Calculated properties

ZnO (space group P63mc) doped with 2.6×10²¹ cm⁻³ Se (6.25% of the O sublattice), periodically repeated neutral dopants, lattice constants fixed at the undoped r2SCAN values, no SOC | HSE06 on r²SCAN geometries (remark: not checked against measurements; the valence band edge is ill-defined) | shift on doping of the lowest level into which the valence band edge splits: -0.089 eV | spectral weight of the lowest level into which the valence band edge splits: 58 % | shift on doping of the second-lowest level into which the valence band edge splits: 0.965 eV | spectral weight of the second-lowest level into which the valence band edge splits: 23 %
3C-SiC (F-43m) with As on 3.7% of the C sites (1.8×10²¹ cm⁻³), periodic array of neutral dopants, at the undoped r2SCAN lattice, no spin-orbit coupling | LAK on r²SCAN geometries (remark: not checked against measurements) | shift on doping of the lowest level into which the valence band edge splits: -0.504 eV | spectral weight of the lowest level into which the valence band edge splits: 17 % | shift on doping of the second-lowest level into which the valence band edge splits: 0.131 eV | spectral weight of the second-lowest level into which the valence band edge splits: 81 %
P63mc 4H-SiC with 2.08% In occupancy of the C sublattice (1.0×10²¹ cm⁻³), charge-neutral periodic doping, hexagonal site bonded to 4 silicon atoms, cell fixed to the undoped r2SCAN lattice, dopant site symmetry 3m, no spin-orbit interaction | TASK on r²SCAN geometries (remark: not checked against measurements; another form is close in energy, and other methods may prefer it) | shift on doping of the lowest level into which the valence band edge splits (majority spin): -0.190 eV | spectral weight of the lowest level into which the valence band edge splits (majority spin): 78 % | shift on doping of the second-lowest level into which the valence band edge splits (majority spin): 1.363 eV | spectral weight of the second-lowest level into which the valence band edge splits (majority spin): 15 %
InP (F-43m) with a substitutional carbon concentration of 1.2×10²¹ cm⁻³ (6.25% of the indium sublattice), periodic array of neutral dopants, at the undoped r2SCAN+rVV10 lattice, site symmetry 3m, no spin-orbit coupling | DFT (r2SCAN) (remark: not checked against measurements; another form is close in energy, and other methods may prefer it) | shift on doping of the lowest level into which the valence band edge splits (minority spin): -0.054 eV | spectral weight of the lowest level into which the valence band edge splits (minority spin): 55 % | shift on doping of the second-lowest level into which the valence band edge splits (minority spin): 0.134 eV | spectral weight of the second-lowest level into which the valence band edge splits (minority spin): 16 % | shift on doping of the third-lowest level into which the valence band edge splits (minority spin): 1.207 eV | spectral weight of the third-lowest level into which the valence band edge splits (minority spin): 9 %
P63mc 4H-SiC with 6.25% Ge occupancy of the C sublattice (3.0×10²¹ cm⁻³), charge-neutral periodic doping, hexagonal site bonded to 4 silicon atoms, cell fixed to the undoped r2SCAN lattice, dopant site symmetry 3m, no spin-orbit interaction | TASK on r²SCAN geometries (remark: not checked against measurements; another form is close in energy, and other methods may prefer it; the valence band edge is ill-defined) | shift on doping of the lowest level into which the valence band edge splits: -0.331 eV | spectral weight of the lowest level into which the valence band edge splits: 63 % | shift on doping of the second-lowest level into which the valence band edge splits: 1.598 eV | spectral weight of the second-lowest level into which the valence band edge splits: 30 %
bulk SiGe (F-43m) in which 1.56% of the silicon sites are occupied by indium (impurity density 3.7×10²⁰ cm⁻³), atomically ordered alloy, neutral dopants on a regular lattice, r2SCAN cell of the dopant-free crystal, SOC off | LAK on r²SCAN geometries (remark: not checked against measurements) | shift on doping of the lowest level into which the valence band edge splits: -0.419 eV | spectral weight of the lowest level into which the valence band edge splits: 15 % | shift on doping of the second-lowest level into which the valence band edge splits: 0.132 eV | spectral weight of the second-lowest level into which the valence band edge splits: 83 %
crystalline silicon (Fd-3m) doped to 1.5×10²¹ cm⁻³ with substitutional thallium (3.12 atomic percent), periodically repeated neutral dopants, lattice constants fixed at the undoped r2SCAN values, no SOC | TASK on r²SCAN geometries (remark: not checked against measurements) | shift on doping of the lowest level into which the valence band edge splits: -0.912 eV | spectral weight of the lowest level into which the valence band edge splits: 17 % | shift on doping of the second-lowest level into which the valence band edge splits: 0.382 eV | spectral weight of the second-lowest level into which the valence band edge splits: 79 %
bulk SiGe (F-43m) in which 1.56% of the germanium sites are occupied by thallium (impurity density 3.7×10²⁰ cm⁻³), atomically ordered alloy, neutral dopants on a regular lattice, r2SCAN cell of the dopant-free crystal, SOC off | LAK on r²SCAN geometries (remark: not checked against measurements) | shift on doping of the lowest level into which the valence band edge splits: -0.408 eV | spectral weight of the lowest level into which the valence band edge splits: 18 % | shift on doping of the second-lowest level into which the valence band edge splits: 0.150 eV | spectral weight of the second-lowest level into which the valence band edge splits: 81 %
Ia-3 phase of In2O3 in which hafnium substitutes for 6.25% of the indium atoms (1.9×10²¹ dopants per cm³), neutral dopant in a periodic supercell, site coordinated by 6 O, undoped r2SCAN lattice parameters, site symmetry 2, without SOC | LAK on r²SCAN geometries (remark: not checked against measurements; another form is close in energy, and other methods may prefer it) | shift on doping of the lowest level into which the valence band edge splits: -0.146 eV | spectral weight of the lowest level into which the valence band edge splits: 35 % | shift on doping of the second-lowest level into which the valence band edge splits: -0.062 eV | spectral weight of the second-lowest level into which the valence band edge splits: 54 %
P63mc 4H-SiC with 0.781% substitution of Si by Al (3.8×10²⁰ cm⁻³), charge-neutral periodic doping, hexagonal site bonded to 4 carbon atoms, cell fixed to the undoped r2SCAN lattice, dopant site symmetry 3m, no spin-orbit interaction | LAK on r²SCAN geometries (remark: not checked against measurements; another form is close in energy, and other methods may prefer it) | shift on doping of the lowest level into which the valence band edge splits: -0.157 eV | spectral weight of the lowest level into which the valence band edge splits: 16 % | shift on doping of the second-lowest level into which the valence band edge splits: 0.061 eV | spectral weight of the second-lowest level into which the valence band edge splits: 82 %
P63mc 4H-SiC with 2.08% Ge occupancy of the C sublattice (1.0×10²¹ cm⁻³), neutral dopant in a periodic supercell, quasi-cubic site with 4 Si neighbors, undoped r2SCAN lattice parameters, 3m site symmetry, without SOC | DFT (r2SCAN) (remark: not checked against measurements; another form is close in energy, and other methods may prefer it) | shift on doping of the lowest level into which the valence band edge splits: -0.298 eV | spectral weight of the lowest level into which the valence band edge splits: 42 % | shift on doping of the second-lowest level into which the valence band edge splits: 0.330 eV | spectral weight of the second-lowest level into which the valence band edge splits: 54 %
InGaZnO4 (R3m) with Sn on 25% of the Zn sites (3.1×10²¹ cm⁻³), crystal with Ga and Zn in separate layers, periodic array of neutral dopants, at the undoped r2SCAN lattice, no spin-orbit coupling | LAK on r²SCAN geometries (remark: not checked against measurements) | shift on doping of the lowest level into which the valence band edge splits: -0.716 eV | spectral weight of the lowest level into which the valence band edge splits: 13 % | shift on doping of the second-lowest level into which the valence band edge splits: -0.404 eV | spectral weight of the second-lowest level into which the valence band edge splits: 70 %
Si3Ge (P-4m2) with In on 1.04% of the Si sites (3.8×10²⁰ cm⁻³), ordered alloy, periodic array of neutral dopants, site beside 2 Si and 2 Ge, at the undoped r2SCAN lattice, site symmetry mm2, no spin-orbit coupling | DFT (r2SCAN) (remark: not checked against measurements; another form is close in energy, and other methods may prefer it) | shift on doping of the lowest level into which the valence band edge splits: -0.376 eV | spectral weight of the lowest level into which the valence band edge splits: 9 % | shift on doping of the second-lowest level into which the valence band edge splits: 0.104 eV | spectral weight of the second-lowest level into which the valence band edge splits: 43 % | shift on doping of the third-lowest level into which the valence band edge splits: 0.148 eV | spectral weight of the third-lowest level into which the valence band edge splits: 40 %
3C-SiC (F-43m) with Sn on 6.25% of the C sites (3.0×10²¹ cm⁻³), periodic array of neutral dopants, at the undoped r2SCAN lattice, no spin-orbit coupling | DFT (r2SCAN) (remark: not checked against measurements; the doped cell is a semimetal; the valence band edge is ill-defined) | shift on doping of the lowest level into which the valence band edge splits: -0.628 eV | spectral weight of the lowest level into which the valence band edge splits: 57 % | shift on doping of the second-lowest level into which the valence band edge splits: 1.197 eV | spectral weight of the second-lowest level into which the valence band edge splits: 36 %
B-doped 3C-SiC (F-43m) with 6.25% of the C sites substituted (3.0×10²¹ cm⁻³), periodically repeated neutral dopants, lattice constants fixed at the undoped r2SCAN values, no SOC | TASK on r²SCAN geometries (remark: not checked against measurements) | shift on doping of the lowest level into which the valence band edge splits: -0.659 eV | spectral weight of the lowest level into which the valence band edge splits: 24 % | shift on doping of the second-lowest level into which the valence band edge splits: 0.495 eV | spectral weight of the second-lowest level into which the valence band edge splits: 74 %
P-doped 2H-MoTe2 (P63/mmc) with 2.08% of Te sites substituted (5.4×10²⁰ cm⁻³), bulk layered compound, periodic impurities in the neutral charge state, lattice vectors from r2SCAN+rVV10 before doping, SOC off | TASK on r²SCAN+rVV10 geometries (remark: not checked against measurements; its carriers are neither clearly free nor bound; the valence band edge is ill-defined) | shift on doping of the lowest level into which the valence band edge splits (minority spin): -0.185 eV | spectral weight of the lowest level into which the valence band edge splits (minority spin): 53 % | shift on doping of the second-lowest level into which the valence band edge splits (minority spin): 0.353 eV | spectral weight of the second-lowest level into which the valence band edge splits (minority spin): 45 %
3C-SiC (F-43m) with Ge on 0.926% of the C sites (4.5×10²⁰ cm⁻³), periodic array of neutral dopants, at the undoped r2SCAN lattice, no spin-orbit coupling | DFT (r2SCAN) (remark: not checked against measurements; the valence band edge is ill-defined) | shift on doping of the lowest level into which the valence band edge splits: -0.114 eV | spectral weight of the lowest level into which the valence band edge splits: 64 % | shift on doping of the second-lowest level into which the valence band edge splits: 0.305 eV | spectral weight of the second-lowest level into which the valence band edge splits: 33 %
bulk InAs (F-43m) in which 3.7% of the arsenic sites are occupied by silicon (impurity density 6.6×10²⁰ cm⁻³), periodically arranged neutral impurities, cell dimensions from r2SCAN+rVV10 for the undoped crystal, no spin-orbit interaction | LAK on r²SCAN geometries (remark: not checked against measurements) | shift on doping of the lowest level into which the valence band edge splits: -0.467 eV | spectral weight of the lowest level into which the valence band edge splits: 7 % | shift on doping of the second-lowest level into which the valence band edge splits: 0.122 eV | spectral weight of the second-lowest level into which the valence band edge splits: 92 %
ZnO (space group P63mc) doped with 2.6×10²¹ cm⁻³ H (6.25% of the O sublattice), regular array of uncharged dopant atoms, r2SCAN-optimized cell of the undoped host, site point group 3m, spin-orbit effects omitted | DFT (r2SCAN) (remark: not checked against measurements; another form is close in energy, and other methods may prefer it) | shift on doping of the lowest level into which the valence band edge splits: -0.563 eV | spectral weight of the lowest level into which the valence band edge splits: 8 % | shift on doping of the second-lowest level into which the valence band edge splits: -0.048 eV | spectral weight of the second-lowest level into which the valence band edge splits: 77 %
Ia-3 phase of In2O3 in which tin substitutes for 6.25% of the indium atoms (1.9×10²¹ dopants per cm³), neutral dopant in a periodic supercell, site coordinated by 6 O, undoped r2SCAN lattice parameters, site symmetry -3, without SOC | TASK on r²SCAN geometries (remark: not checked against measurements; another form is close in energy, and other methods may prefer it) | shift on doping of the lowest level into which the valence band edge splits: -0.126 eV | spectral weight of the lowest level into which the valence band edge splits: 16 % | shift on doping of the second-lowest level into which the valence band edge splits: -0.075 eV | spectral weight of the second-lowest level into which the valence band edge splits: 79 %
4H-SiC (P63mc) with Bi on 6.25% of the C sites (3.0×10²¹ cm⁻³), periodic array of neutral dopants, site beside 4 Si (hexagonal), at the undoped r2SCAN lattice, site symmetry 3m, no spin-orbit coupling | HSE06 on r²SCAN geometries (remark: not checked against measurements; another form is close in energy, and other methods may prefer it; the valence band edge is ill-defined) | shift on doping of the lowest level into which the valence band edge splits (majority spin): -0.401 eV | spectral weight of the lowest level into which the valence band edge splits (majority spin): 67 % | shift on doping of the second-lowest level into which the valence band edge splits (majority spin): 2.373 eV | spectral weight of the second-lowest level into which the valence band edge splits (majority spin): 20 %
2H-WSe2 (P63/mmc) with P on 6.25% of the Se sites (2.0×10²¹ cm⁻³), bulk layered crystal, periodic array of neutral dopants, at the undoped r2SCAN+rVV10 lattice, no spin-orbit coupling | LAK on r²SCAN+rVV10 geometries (remark: not checked against measurements) | shift on doping of the lowest level into which the valence band edge splits: -0.669 eV | spectral weight of the lowest level into which the valence band edge splits: 19 % | shift on doping of the second-lowest level into which the valence band edge splits: 0.353 eV | spectral weight of the second-lowest level into which the valence band edge splits: 78 %
P63mc 4H-SiC with 6.25% P occupancy of the C sublattice (3.0×10²¹ cm⁻³), charge-neutral periodic doping, hexagonal site bonded to 4 silicon atoms, cell fixed to the undoped r2SCAN lattice, dopant site symmetry 3m, no spin-orbit interaction | TASK on r²SCAN geometries (remark: not checked against measurements; another form is close in energy, and other methods may prefer it; its carriers are neither clearly free nor bound) | shift on doping of the lowest level into which the valence band edge splits: -0.433 eV | spectral weight of the lowest level into which the valence band edge splits: 31 % | shift on doping of the second-lowest level into which the valence band edge splits: 0.347 eV | spectral weight of the second-lowest level into which the valence band edge splits: 64 %
heavily gallium-doped 3C-SiC (F-43m) with 1.56% carbon-site substitution (7.6×10²⁰ cm⁻³), periodically repeated neutral dopants, lattice constants fixed at the undoped r2SCAN values, no SOC | DFT (r2SCAN) (remark: not checked against measurements) | shift on doping of the lowest level into which the valence band edge splits (majority spin): -0.122 eV | spectral weight of the lowest level into which the valence band edge splits (majority spin): 83 % | shift on doping of the second-lowest level into which the valence band edge splits (majority spin): 1.021 eV | spectral weight of the second-lowest level into which the valence band edge splits (majority spin): 14 %
beta-Ga2O3 (C2/m) containing 1.6×10²¹ germanium atoms per cubic centimeter in place of 4.17% of its gallium atoms, neutral impurity under periodic boundary conditions, site surrounded by 4 O, site-symmetry group m (Cs), cell held at the undoped r2SCAN lattice, without spin-orbit coupling | HSE06 on r²SCAN geometries (remark: not checked against measurements; another form is close in energy, and other methods may prefer it) | shift on doping of the lowest level into which the valence band edge splits: -0.082 eV | spectral weight of the lowest level into which the valence band edge splits: 26 % | shift on doping of the second-lowest level into which the valence band edge splits: -0.034 eV | spectral weight of the second-lowest level into which the valence band edge splits: 66 %
SiGe (F-43m) with In on 6.25% of the Si sites (1.5×10²¹ cm⁻³), ordered alloy, periodic array of neutral dopants, at the undoped r2SCAN lattice, no spin-orbit coupling | DFT (r2SCAN) (remark: not checked against measurements) | shift on doping of the lowest level into which the valence band edge splits: -0.943 eV | spectral weight of the lowest level into which the valence band edge splits: 11 % | shift on doping of the second-lowest level into which the valence band edge splits: 0.264 eV | spectral weight of the second-lowest level into which the valence band edge splits: 86 %
V-substituted 2H-MoSe2 (P63/mmc, 12.5% of the Mo sublattice, 2.0×10²¹ dopants/cm³), bulk layered compound, periodic impurities in the neutral charge state, lattice vectors from r2SCAN+rVV10 before doping, SOC off | HSE06 on r²SCAN+rVV10 geometries (remark: not checked against measurements; its carriers are neither clearly free nor bound; the valence band edge is ill-defined) | shift on doping of the lowest level into which the valence band edge splits (minority spin): -0.514 eV | spectral weight of the lowest level into which the valence band edge splits (minority spin): 28 % | shift on doping of the second-lowest level into which the valence band edge splits (minority spin): 0.539 eV | spectral weight of the second-lowest level into which the valence band edge splits (minority spin): 69 %
crystalline silicon (Fd-3m) doped to 1.5×10²¹ cm⁻³ with substitutional nitrogen (3.12 atomic percent), regular array of uncharged dopant atoms, r2SCAN-optimized cell of the undoped host, site point group 3m, spin-orbit effects omitted | HSE06 on r²SCAN geometries (remark: not checked against measurements; another form is close in energy, and other methods may prefer it) | shift on doping of the lowest level into which the valence band edge splits (majority spin): -0.129 eV | spectral weight of the lowest level into which the valence band edge splits (majority spin): 56 % | shift on doping of the second-lowest level into which the valence band edge splits (majority spin): 0.185 eV | spectral weight of the second-lowest level into which the valence band edge splits (majority spin): 25 %
P63mc 4H-SiC with 6.25% Te occupancy of the C sublattice (3.0×10²¹ cm⁻³), charge-neutral periodic doping, hexagonal site bonded to 4 silicon atoms, cell fixed to the undoped r2SCAN lattice, dopant site symmetry 3m, no spin-orbit interaction | HSE06 on r²SCAN geometries (remark: not checked against measurements; another form is close in energy, and other methods may prefer it; the valence band edge is ill-defined) | shift on doping of the lowest level into which the valence band edge splits: -0.456 eV | spectral weight of the lowest level into which the valence band edge splits: 58 % | shift on doping of the second-lowest level into which the valence band edge splits: 1.156 eV | spectral weight of the second-lowest level into which the valence band edge splits: 34 %
Ga-doped 3C-SiC (F-43m) with 3.7% of the Si sites substituted (1.8×10²¹ cm⁻³), periodically repeated neutral dopants, lattice constants fixed at the undoped r2SCAN values, no SOC | HSE06 on r²SCAN geometries (remark: not checked against measurements) | shift on doping of the lowest level into which the valence band edge splits (minority spin): -0.390 eV | spectral weight of the lowest level into which the valence band edge splits (minority spin): 25 % | shift on doping of the second-lowest level into which the valence band edge splits (minority spin): 0.312 eV | spectral weight of the second-lowest level into which the valence band edge splits (minority spin): 73 %
cubic In2O3 (space group Ia-3) in which Sb replaces 3.12% of the In atoms (9.5×10²⁰ cm⁻³), neutral dopant in a periodic supercell, site coordinated by 6 O, undoped r2SCAN lattice parameters, site symmetry -3, without SOC | HSE06 on r²SCAN geometries (remark: not checked against measurements; another form is close in energy, and other methods may prefer it; its carriers just fill a band of the ordered array, and might be free in a random alloy) | shift on doping of the lowest level into which the valence band edge splits: -0.365 eV | spectral weight of the lowest level into which the valence band edge splits: 10 % | shift on doping of the second-lowest level into which the valence band edge splits: -0.036 eV | spectral weight of the second-lowest level into which the valence band edge splits: 85 %
bulk InP (F-43m) in which 3.12% of the phosphorus sites are occupied by germanium (impurity density 6.1×10²⁰ cm⁻³), periodically arranged neutral impurities, cell dimensions from r2SCAN+rVV10 for the undoped crystal, no spin-orbit interaction | LAK on r²SCAN geometries (remark: not checked against measurements) | shift on doping of the lowest level into which the valence band edge splits: -0.418 eV | spectral weight of the lowest level into which the valence band edge splits: 19 % | shift on doping of the second-lowest level into which the valence band edge splits: 0.201 eV | spectral weight of the second-lowest level into which the valence band edge splits: 80 %